Simulation summary

Calculations on the reaction BH3(g) → BH2* + H* (dissociative adsorption) at neighbouring atoms of two dimers in one row (bare Si and bare Si) on adsorbate-free Si(001)-(2×1) (2.36 nm² simulation cell) with r2SCAN+rVV10 (remark: the saddle covers only a later part of the step) yield a zero-point correction to the activation barrier (from the adsorbed state) of -0.07 eV and a zero-point correction to the transition-state energy (relative to the separated reactants) of 0.03 eV. With r2SCAN on HSE06 geometries, we obtain for the point defect Hᵢ in diamond (C) (charge 0, spin 1/2, about D3d symmetry, nucleus: H with 2 C at 1.13 Å, part of the defect, 1.13 Å from the atom with the most spin) an isotropic ¹H hyperfine coupling a of -110 MHz, an axial ¹H hyperfine coupling b (A∥ = a + 2b) of 77.7 MHz and a net spin on the atom (in its Voronoi cell) of 0.107 electrons. Calculations on the v_N–Hᵢ pair in beta-Si₃N₄ (charge -2, on the N site with 3 Si at 1.73 to 1.74 Å, atom: Si with 1 H at 1.54 Å, 3 N at 1.95 to 2.08 Å and 2 Si at 2.41 Å, 1.1 Å from the defect) with PBEsol ΔSCF on r2SCAN geometries (remark: such values missed their lab check; the frozen core may make Si's shifts 10 to 20% too large) yield a core-level Si 2p binding-energy shift (relative to the perfect crystal) of -2.45 eV. Calculations on the etch step *AlCl2 + *Cl → AlCl3(g) (the Al is an adatom, and takes Cl from the terrace) on RuAl(110) with 4.0 Cl per nm² on its terrace (1.00 nm² cell) with RPBE//r2SCAN+rVV10 (remark: not checked against measurements; its electronic state is in doubt; r2SCAN+rVV10's magnetism here may be an artefact) yield a reaction energy (to the separated products) of 0.94 eV, a reaction energy (to the adsorbed products, before desorption) of 0.11 eV, a desorption energy of the gaseous product of 0.83 eV, a reaction energy (to the adsorbed product in its lowest form found) of -0.14 eV and a desorption energy of the gaseous product (from its lowest adsorbed form found) of 1.08 eV. Calculations on one HF molecule in amorphous SiOCN with 11 at.% H (Si₄₀O₄₀N₁₈C₁₀H₁₄ model) (energetically preferred site in one glass model, centered 1.83 Å from the nearest atom of the unperturbed network, closest approach H–N at 1.45 Å) with r2SCAN+rVV10 (remark: not checked against measurements; the glass is a bond-switching model; for the intact gas, which may also react with the glass) yield a solution energy (from the free gas, negative if bound) of -0.83 eV and a zero-point correction to the solution energy of 0.05 eV. Calculations on the initial uptake of MoO2Cl2 after the inhibitor butanal (100 Pa; a full layer wherever it stays) on clean C54 TiSi₂(001) versus amorphous HfO₂ with 6.7 OH groups per nm² (precursor partial pressure 10 Pa) with transition-state theory on r2SCAN+rVV10 (no better than guessing on published processes) (remark: this method missed its lab check on sticking probabilities; first steps on ideal surfaces, not a film's selectivity; one patch of a glass that a learned potential made; the slab has a lower form; this approach missed its lab check on selectivity; uptake on HfO2 is rough) yield a log10 of the uptake rate on TiSi2(001) over that on HfO2 (250 °C) of 0.0. With rev-vdW-DF2, we obtain for an ordered monolayer of the thiol C4H10S (R-SH → RS* + H*, R = butyl, H* on a surface anion) on clean (-111) surface of monoclinic HfO₂ (grafting density 2.29 molecules/nm², 1 per simulation cell) (remark: not checked against measurements) a reaction energy per molecule (from the uncoated surface and the gas, negative if favourable) of -1.79 eV and a reaction energy per area (from the uncoated surface and the gas, negative if favourable) of -4.1 eV/nm². Calculations on F-doped Rh Σ5 (310)[001] symmetric tilt grain boundary (fcc) (energetically preferred interstitial position, 0.91 nm² of boundary area per solute atom) with r²SCAN (remark: this method missed its lab check) yield a segregation energy from a substitutional site in bulk Rh (negative if bound) of -1.51 eV. With HSE06-D3(BJ) on r2SCAN+rVV10 geometries, we obtain for one Ar atom on free-standing graphene with a six-atom hole (one ring) (remark: r2SCAN+rVV10 missed its lab check on the few such cases measured) an adsorption energy (in its physisorption well, negative if bound) of -0.120 eV. Calculations on Si0.5Ge0.5(100)-(2×1), with one H on each dimer atom, after replacing 0.8 H per nm² by Cl (1.23 nm² cell) with r2SCAN+rVV10 (remark: from a provisional projection; one random arrangement of the alloy) yield a mean ICOHP of the intact back bonds to Ge before the modification (surface Si bonded to 1 Cl of the added atoms) of -5.31 eV and a mean ICOHP of the intact back bonds to Ge after the modification (surface Si bonded to 1 Cl of the added atoms) of -5.29 eV. With HSE06 on r2SCAN geometries, we obtain for a Zn atom (neighbours O at 1.82, 1.84 and 1.99 Å; nearest metal Ga at 2.78 Å; 2.66 Å from the defect) at an O vacancy (charge +2; the missing O was bonded to 1 Ga and 2 Zn; nearest metals Zn at 2.4 Å, Ga at 2.5 Å, Zn at 2.7 Å, Zn at 3.0 Å and Zn at 3.4 Å) in amorphous oxide with a metal composition of In:Ga:Zn = 5:1:3 (remark: such values missed their lab check; a learned potential made the glass; includes a lasting rearrangement of the glass) a quadrupole coupling C_Q of ⁶⁷Zn of 50.7 MHz and a field-gradient asymmetry η of 0.88. Calculations on the reaction Al(dmap)Cl2* → AlCl2* + dmap* on Al-terminated θ-CuAl2(001) (dmap: 1-dimethylamino-2-propoxide) with optB88-vdW//rev-vdW-DF2 (remark: the same calculation in rev-vdW-DF2 missed its lab check) yield an activation barrier from the adsorbed reactant of 1.68 eV and an energy of the transition state relative to the gas-phase reactant of -0.29 eV. Calculations on one S atom filling a single W vacancy 1.2 Å beneath the Si-terminated (112) facet of tetragonal-phase WSi₂ (S shifts off the site during geometry optimization) with rev-vdW-DF2 (remark: metastable, as the impurity lies over 1 eV lower away from the site) yield a height of S above the clean surface's top atoms of -0.67 Å, a displacement of S from the lattice site of 1.20 Å, a distance from S to the nearest Si of 2.30 Å, a Bader charge of S of -1.18 e and a largest displacement of a host atom of 0.96 Å. Calculations on tris(dimethylamino)(methyl)silane adsorbed on methylated a-SiO₂ (SiOCH model) with 2.8 Si-CH₃ and 1.4 OH per nm² (1.45 nm² periodic slab model) with r2SCAN+rVV10 (remark: not checked against measurements; one patch of a glass that a learned potential made; the slab may have a lower form) yield a molecular adsorption energy (negative if bound) of -0.90 eV. Calculations on the electron-induced fragmentation of gas-phase LuCl into Cl⁺, a neutral lutetium atom and 2 outgoing electrons with r2SCAN-D4//ωB97X-D3(BJ) (remark: not checked against measurements; includes a large, rough spin-orbit shift; an atom's spin-orbit lowering may be too small) yield a thermochemical threshold energy at 0 K of 18.51 eV. Calculations on the v_Ga–v_P pair in GaP (charge +2, spin 1, about Cs symmetry, nucleus: P with 3 Ga at 2.35 to 2.36 Å, with the most spin) with PBEsol on HSE06 geometries (remark: the isotropic part lacks core polarization; in a test radical the isotropic part was over 25% off the all-electron value) yield an isotropic ³¹P hyperfine coupling a of 196 MHz and an axial ³¹P hyperfine coupling b (A∥ = a + 2b) of 71.6 MHz. With r2SCAN+rVV10, we obtain for the perovskite polymorph of BaTiO₃ ((001) film at +2% biaxial strain, space group Amm2) (remark: not checked against measurements) a mean bond length of Ba of 2.844 Å, a shortest bond of Ba of 2.763 Å, an effective coordination number of Ba of 11.8, a largest displacement of Ba from its ideal site of 0.13 Å, a mean bond length of Ti of 1.934 Å and a shortest bond of Ti of 1.848 Å. With B3LYP-D4/C-PCM with no outer waters, we obtain for [LaF₄(H₂O)₃]− in water (distorted pentagonal bipyramidal, singlet) a shortest bond length from La to F of 2.314 Å, a longest bond length from La to F of 2.376 Å, a shortest bond length from La to water of 2.813 Å and a longest bond length from La to water of 2.916 Å. With DD-PBE0 on HSE06 geometries, we obtain for the point defect Mn_Ga in GaN (charge -1, spin 5/2, about C3v symmetry, nucleus: Mn with 4 N at 2.07 to 2.08 Å, part of the defect and with the most spin) a net spin on the atom (in its Voronoi cell) of 4.524 electrons. With transition-state theory on r2SCAN+rVV10, we obtain for the reaction Ru(tmm)(CO)3 → C7H5O3Ru* + H* (by C-H scission; Ru(tmm)(CO)3 = tricarbonyl(trimethylenemethane)ruthenium) at a full inhibitor layer of 1-hexyne (bound by BuCCH → C6H9* + ½ H2; 6.3 per nm²), less one molecule per cell, on pristine Ru(0001) (1.57 nm² surface unit cell, gas-phase pressure of 10 Pa) (remark: not checked against measurements; assumes that the H is carried off; with estimated vibrations) a log10 of the net rate per site in s⁻¹, ignoring competing reactions (150 °C) of -24.1, a log10 of the net rate per site in s⁻¹, ignoring competing reactions (250 °C) of -19.8 and a log10 of the net rate per site in s⁻¹, ignoring competing reactions (350 °C) of -16.8. Calculations on gaseous Si(SiH3)2 (name: bis(silyl)silicon) with CCSD(T)//ωB97X-D3(BJ) yield a vertical ionization energy of 8.69 eV and an adiabatic ionization energy of 7.89 eV. Calculations on one Ir atom on a free-standing GaSe monolayer missing one Se atom from its upper face (initial adsorption site, atom arriving from below) with r2SCAN+rVV10 yield a Bader charge of Ir of 0.12 e, a Hirshfeld moment of Ir of 1.41 μB, a net spin moment of 1 μB and a shortest Ir-Se distance of 2.47 Å. Calculations on Ru dissolved in TiC (space group #225) (rich limits from the elemental reference phases or the onset of spontaneous vacancy formation, neglecting secondary compound phases) with PBEsol on r2SCAN geometries (remark: the same calculation in r2SCAN missed its lab check; this route is in doubt) yield an equilibrium activation energy of diffusion by Ti vacancies, from its most stable site (Ti-rich) of 9.37 eV and an equilibrium activation energy of diffusion by Ti vacancies, from its most stable site (C-rich) of 8.70 eV. With binary-encounter-Bethe (BEB) theory on Hartree-Fock orbitals with an ωB97M-V threshold, we obtain for gaseous SiEtF (name: ethylfluorosilicon) (remark: not checked against measurements) an electron-impact ionization rate coefficient (Maxwellian electrons, kT = 2 eV) of 3.5e-16 m³/s, an electron-impact ionization rate coefficient (Maxwellian electrons, kT = 3 eV) of 2.3e-15 m³/s, an electron-impact ionization rate coefficient (Maxwellian electrons, kT = 5 eV) of 1.3e-14 m³/s and an electron-impact ionization rate coefficient (Maxwellian electrons, kT = 10 eV) of 6.6e-14 m³/s. Calculations on gaseous MnS2 (name: manganese disulfide) with CCSD(T)//ωB97X-D3(BJ) (remark: not checked against measurements) yield a vertical ionization energy of 9.22 eV, an adiabatic ionization energy (the cation is rearranged) of 8.45 eV, a vertical electron affinity of 3.16 eV, an adiabatic electron affinity of 3.17 eV and an anion vertical detachment energy of 3.19 eV. With r2SCAN+rVV10//rev-vdW-DF2, we obtain for a (310)-oriented PtAl₂ surface (space group #225) (remark: not checked against measurements) a work function of 4.3 eV. With r²SCAN, we obtain for an In atom (bonded to 5 O; to 6 O without the defect; 2.54 Å from the defect) at an O vacancy holding one H (charge +1; as H on metal; the missing O was bonded to 2 In and 2 Ga; nearest metals Ga at 1.8 Å, In at 2.1 Å, Ga at 2.3 Å, In at 2.5 Å and In at 3.6 Å) in amorphous InGaZnO₄ cooled from the melt at 270 K/ps (remark: such values missed their lab check, which had only other elements; a learned potential made the glass) a quadrupole coupling C_Q of ¹¹⁵In of -184 MHz and a field-gradient asymmetry η of 0.10. Calculations on the gas-phase reaction TeMe(vinyl) → TeMe + vinyl with a collision-limit estimate on r2SCAN-D4//PBE0-D3(BJ) (remark: not checked against measurements; spin-orbit coupling is treated only roughly) yield a log10 of an upper bound on the high-pressure rate constant in s⁻¹ (200 °C) of -8.3, a log10 of an upper bound on the high-pressure rate constant in s⁻¹ (300 °C) of -3.7 and a log10 of an upper bound on the high-pressure rate constant in s⁻¹ (400 °C) of -0.4. With G₀W₀@r2SCAN + r2SCAN relaxation energies, we obtain for the point defect Br_C in 3C-SiC (remark: not converged with the cell's size; not checked against measurements) a transition level above valence band (+2/+1) of 1.81 eV. With LC-ωPBE-D3(BJ)/SMD//B3LYP-D4, we obtain for OH⁻ attack on a Si(OH)₃-OSi(OH)₃ cluster representing SiO₂ with Si–O bond rupture in aqueous medium (3 extra explicit H2O, [etchant] = 1 M, associative pathway) (remark: this method missed its lab check; the change with temperature is unreliable) a log10 of the Eyring rate per bond in s⁻¹ (80 °C, 1 mol/L of etchant) of 6.1. Calculations on a surface O atom (bonded to 3 Al; accepting an H bond from O; 2.9 Å below the adsorbate-free surface's top heavy atom) beside intact adsorbed SiHCl3 on amorphous Al2O3 with 7.2 OH per nm² (coverage 0.90 per nm²) with r2SCAN ΔSCF on r2SCAN+rVV10 geometries (remark: its lab check passed, but had no case like this; one small patch, and a learned potential made the glass; the surface is metastable, as it has a lower form; at best metastable, as a reacted form is lower; a bond of the surface opens) yield a core-level O 1s binding energy (from the vacuum level of the adsorbate-free surface, calibrated to one measured line) of 536.03 eV, a core-level O 1s binding-energy shift (relative to the substrate's own line) of 0.00 eV, an initial-state part of the O 1s shift (relative to the substrate's own line) of -0.07 eV and a final-state (screening) part of the O 1s shift (relative to the substrate's own line) of 0.07 eV. With a collision-limit estimate on PBE0-D3(BJ) with Lindemann falloff, we obtain for the gas-phase reaction PH3 → PH2 + H (remark: not checked against measurements) a log10 of an upper bound on the rate constant in s⁻¹ (300 °C, in 100 Pa of N2) of -19.0.